DFT results

At the rev-vdW-DF2 level, solid Ga(C6H14NS)2Cl (C6H14NS has SMILES CN(C)CC(C)(C)[S-]) (molecular crystal, space group P212121, 4 formula units per primitive cell, hypothetical packing copied from the In analogue) shows a density of 1.418 g/cm³, a shortest lattice constant of 10.475 Å, a middle lattice constant of 10.988 Å and a longest lattice constant of 15.043 Å.

According to r2SCAN+rVV10, La-doped tetragonal (P42/nmc) Hf0.5Zr0.5O2 with La on 6.25% of cation sites and compensating vacancies on 1.56% of O sites (clamped to the polar phase's (001) plane at -3% biaxial strain, in its own lowest orientation, one quasi-random Hf15Zr15La2O63 cell) (remark: the tetragonal cell is distorted, and is tetragonal only on average) has a density of 8.320 g/cm³ and an effective polar phonon frequency of 208 cm-1.

At the r2SCAN+rVV10 level, indium and tantalum co-doped HfO2, monoclinic P21/c polymorph, 6.25% and 6.25% of cation sites respectively (stress-free, one quasi-random Hf28In2Ta2O64 cell) shows a density of 10.032 g/cm³ and an effective polar phonon frequency of 341 cm-1.

At the rev-vdW-DF2 level, solid Hf(C5Me5)(BH4)3 (molecular crystal, space group P-1, 2 formula units per primitive cell, hypothetical packing copied from the Zr analogue) shows a density of 1.682 g/cm³.

At the PBEsol level, random vacancies on the Al sublattice of WAl5 (No. 182) (6.2 per 100 lattice sites, or 8% of the Al sites) (remark: many defects may have changed form on relaxing) shows a density of 5.75 g/cm³ and a volume change from the perfect crystal with as many sites (uncertain by 0.5 points or more) of -1.8 %.

According to rev-vdW-DF2, solid Nb(C8H9S)5 (C8H9S has SMILES Cc1cccc(C)c1[S-]) (molecular crystal, space group P-1, 2 formula units per primitive cell) has a density of 1.401 g/cm³.

At the r2SCAN+rVV10 level, tetragonal (P42/nmc) Hf0.5Zr0.5O2 with Gd on 6.25% of the cation sites, Sc on 6.25% of the cation sites and compensating vacancies on 3.12% of the O sites (stress-free, one quasi-random Hf14Zr14Gd2Sc2O62 cell) (remark: the tetragonal cell is distorted, and is tetragonal only on average) shows a density of 8.039 g/cm³ and an effective polar phonon frequency of 237 cm-1.

At the r2SCAN+rVV10 level, tin-doped ZrO2, monoclinic P21/c polymorph, 25% cation-site doping (stress-free, one quasi-random Zr24Sn8O64 cell) shows a density of 6.125 g/cm³ and an effective polar phonon frequency of 328 cm-1.

At the rev-vdW-DF2 level, solid Ir4F20 (molecular crystal, space group P21/c, 2 formula units per primitive cell, hypothetical packing copied from the Rh analogue) shows a density of 5.718 g/cm³ and a lattice constant along the unique axis of 9.945 Å.

At the r2SCAN+rVV10 level, monoclinic (P21/c) ZrO2 with Ga on 6.25% of the cation sites and compensating vacancies on 1.56% of the O sites (clamped to the polar phase's (001) plane at +1% biaxial strain, in its own lowest orientation, one quasi-random Zr30Ga2O63 cell) shows a density of 5.817 g/cm³ and an effective polar phonon frequency of 350 cm-1.

According to r2SCAN+rVV10, Sc-doped tetragonal (P42/nmc) ZrO2 with Sc on 6.25% of cation sites and compensating vacancies on 1.56% of O sites (clamped to the polar phase's (111) plane at 0% biaxial strain, in its own lowest orientation, one quasi-random Zr30Sc2O63 cell) has a density of 5.938 g/cm³ and an effective polar phonon frequency of 218 cm-1.

According to r2SCAN+rVV10, tetragonal (P42/nmc) ZrO2 with Mg on 6.25% of the cation sites and compensating vacancies on 3.12% of the O sites (stress-free, one quasi-random Zr30Mg2O62 cell) has a density of 5.886 g/cm³ and an effective polar phonon frequency of 226 cm-1.